crystal & space group & case & method & remark & result \\
\hline
YAgAl & P31m, No. 157 & neutral interstitial Al ($\mathrm{Al_{i}}$), 54-atom supercell, elemental reference states & PBEsol & - & energy of formation 1.76 eV \\
FeSO$_4$ & Pmn2$_1$, No. 31 & neutral O vacancy ($\mathrm{V_{O}}$) (site 1 of 3), 24 atoms/cell & r²SCAN+rVV10 & not the ground state & net spin magnetic moment per cell 16 μ_B; highest spin moment of any atom 3.597 μ_B \\
MgCd4S3Te2 & I-4m2 & (100) surface, 6.5 Å film & HSE06 & - & average nearest-neighbor distance ⟨d$_{NN}$⟩ 2.577 Å; slab thickness between the outermost nuclei 5.070 Å; shortest interatomic distance d$_{min}$ 2.488 Å \\
LaAg2SnGe & I4mm & - & PET-OMAD-S (machine-learned potential) & - & volume per atom 22.0 Å3/atom \\
In2Al2As3Sb & P3m1 & Te substituting for Sb, 1 in 4 & r²SCAN & - & lattice parameter along the a axis 4.263 Å; cell length c 13.98 Å; average of the 4 shortest interatomic distances from the doping site 2.800 Å; ΔV/V (per-atom volumes) 0.966 % \\
CuAl5 & - & (110) film, about 9 Å thick ({111} on the underlying cubic axes), with Mg for the outermost Al & HSEsol & - & DOS near E$_F$ (about ±0.2 eV) 0.369 states/eV per atom \\
TiCo$_2$Si & - & film, in (110) orientation,, ~8 Å thick, outermost Co replaced by Ni & SOGGA & doubtful & highest spin moment of any atom 0.788 μ_B \\
Ta$_3$MoZn$_8$ & P3m1, No. 156 & - & HISS & - & DOS near E$_F$ (about ±0.4 eV) 0.256 states/eV per atom \\
V$_3$NiIr$_2$ & C2/m, No. 12 & - & r²SCAN & - & DOS near E$_F$ (about ±0.4 eV) 0.874 states/eV per atom; alloy formation enthalpy from the P4/mmm parent compounds VIr and VNi -36.10 meV atom⁻¹ \\
Ti2NiAl3 & P63/mmc & - & PBEsol & doubtful & net magnetic moment μ 0.21 μB per atom \\
RbBe2F5 & C2 & - & SevenNet-l3i5 (machine-learned potential) & - & E$_{form}$ -3.25 eV atom⁻¹ \\
Al$_2$BP$_3$ & - & film, in (100) orientation,, approximately 7 Å thick, indexed in the unit cell of the ordered structure & HSE06 & - & ionization potential (IP) 6.07 eV \\
Ti$_4$VCrN$_6$ & C2/m, No. 12 & neutral Ti vacancy ($\mathrm{Vac_{Ti}}$) (site 1 of 2), 24-atom supercell, elemental reference states & PET-OMat-S (machine-learned potential) & - & energy of formation 2.79 eV \\
(110)-oriented Ca$_3$MgIn$_4$ surface & P4/mmm, No. 123 & slab thickness = 5.3 Å & MACE-MPA-0 (machine-learned potential) & doubtful: the cells may differ in a second way, such as a distortion that only some of them made, so their differences needn't come from the stated change & specific surface energy 0.50 J m-2 \\
YbCuAl$_2$ & C2/m, No. 12 & neutral Al-on-Yb antisite ($\mathrm{Al_{Yb}}$) (20-fold site), 36-atom supercell, elemental reference states & TM & doubtful: it includes the strain energy of another functional's geometry & energy of formation 2.50 eV \\
DyAgPb & P6$_3$mc, No. 186 & - & r²SCAN & - & E$_{form}$ -0.53 eV atom⁻¹ \\
CaCu2Zn2 & I4/mmm & neutral Ca vacancy, 25-atom cell & HSE06 & - & DOS near E$_F$ (about ±0.4 eV) 0.345 states/eV per atom \\
Mg$_3$PdAl$_3$Sn$_2$ & P$\bar{6}$2m, No. 189 & - & PBEsol & - & DOS near E$_F$ (about ±0.4 eV) 0.282 states/eV per atom; max. Γ phonon freq. (computed cell) 304.2 cm⁻¹ \\
(100)-oriented Rb$_2$HgGeSe$_4$ surface & I$\bar{4}$, No. 82 & slab thickness = 3.9 Å & PBEsol & - & specific surface energy 0.22 J m-2 \\
Ca$_2$Ir$_3$NiGe$_4$ & C222, No. 21 & - & r²SCAN & - & DOS near E$_F$ (about ±0.4 eV) 0.528 states/eV per atom \\
Zn3V2O8 & Cmce & Zr substituting for V, 1 in 4 & PBEsol & - & substitution energy E$_{sub}$ 0.23 eV \\
rutile SnO$_2$ & P4$_2$/mnm, No. 136 & Rh dopant on a Sn site ($\mathrm{Rh_{Sn}}$), 1/16 substitution & TASK & - & computed energy of the lowest unoccupied state relative to the highest occupied state 0.353 eV \\
ordered WSe$_{0.5}$Te$_{1.5}$ & P2/m, No. 10 & two-dimensional crystal, 4-layer-thick film & HSE06 & - & ionization potential (IP) 4.78 eV \\
Hf6ZnGa2 & P-62m & neutral Ga-on-Hf antisite (4-fold site), 27-atom cell & mBEEF & - & DOS near E$_F$ (about ±0.4 eV) 0.840 states/eV per atom \\